{"formula": "WMoS2Se2", "sg": "Cm", "case": "strained +2.4% in shear between [010] and [001]", "xc": "PBE+D3(BJ)", "remark": "without LO-TO splitting", "maximum zone-center phonon frequency (no LO-TO splitting) [cm-1]": 429}
{"formula": "ordered HgS0.5Te0.5", "sg": "R3m", "case": "ε_[11-20] = +1.5%, uniaxial", "xc": "SevenNet-0 (machine-learned potential)", "average volume per atom [Å3/atom]": 32}
{"formula": "Ge3Si", "sg": "R-3m", "case": "+0.5% biaxial strain in the (0001) plane", "xc": "PBE", "remark": "without LO-TO splitting", "maximum zone-center phonon frequency (no LO-TO splitting) [cm-1]": 449}
{"formula": "YAgZnP2", "sg": "P3m1", "case": "in the LaAgZnP2 lattice", "xc": "HSE06@PBE", "calculated direct band gap [eV]": 1.300}
{"formula": "Nb2WMoO8", "sg": "C2/m", "case": "+2.4% biaxial strain in (100), no Poisson relaxation", "xc": "RPBE", "calculated E_g [eV]": 0.0}
{"formula": "WCrGe2Si2", "sg": "Amm2", "case": "under biaxial strain of -1% in the (100) plane", "xc": "PBE", "calculated E_g [eV]": 0.0}
{"formula": "sudovikovite (platinum(IV) selenide)", "xc": "LDA", "remark": "without LO-TO splitting", "maximum zone-center phonon frequency (no LO-TO splitting) [cm-1]": 221}
{"formula": "TaNbCN", "sg": "P3m1", "case": "at 5 gigapascals", "xc": "PW91", "average volume per atom [Å3/atom]": 11}
{"formula": "cubic LaAlO3", "sg": "Pm-3m", "xc": "CHGNet 0.3.0 (machine-learned potential)", "remark": "without LO-TO splitting", "maximum zone-center phonon frequency (no LO-TO splitting) [cm-1]": 644}
{"formula": "C15 Au2Pb", "case": "under biaxial strain of +2% in the (001) plane", "xc": "EAM (force field)", "energy difference ΔE with respect to the unstrained lattice [meV atom⁻¹]": 4.534, "mean in-plane stress (negative in compression) [GPa]": 1.687}
{"formula": "fluorite titanium(IV) oxide", "sg": "Fm-3m", "case": "at 7.5 gigapascals", "xc": "LDA", "calculated E_g [eV]": 1.1, "experiment": "TiO2 (anatase, I41/amd) at ambient pressure: band gap 3.26 eV"}
{"formula": "aluminum orthoniobate", "sg": "Pnc2", "xc": "r²SCAN", "average volume per atom [Å3/atom]": 10}